Calculated properties

Compound, Case, Method, Lattice thermal conductivity [W/(m K)], Isotopically pure lattice thermal conductivity [W/(m K)], Lattice thermal conductivity in 100 nm grains [W/(m K)], Lattice thermal diffusivity [mm²/s], Isochoric heat capacity [MJ/(m³ K)], Heat capacity weighted anharmonic linewidth percent of frequency
6H-perovskite Ba3CoSb2O9, evaluated at temperature T = 600 K, r2SCAN+U, 1.2, 1.2, 1.2, 0.44, 2.71, 7.9